We ran LAK on r²SCAN geometries on an O atom (bonded to 2 In and 1 Ga at 1.93 to 2.19 Å) in InGaZnO₄ with an amorphous structure (defect-free, quenched sample 4) (remark: such values missed their lab check; a learned potential made the glass) and found that its oxygen-17 quadrupolar coupling C_Q is 3.87 MHz.